{"compound": "Pt(MeCp)Me3 adsorbed on bare NiSi(010), in the setting Pnma, whose b is the shortest axis", "system": "coverage 0.89 per nm², intact", "method": "vdW-DF2", "remark": "partly dissociated, with a bond stretched by over 18%; the thin slab distorts; the surface is metastable, as it has a lower form; at best metastable, as a reacted form is lower in r2SCAN+rVV10", "closest bonding distance of adsorbate Pt to surface Si [Å]": 2.59}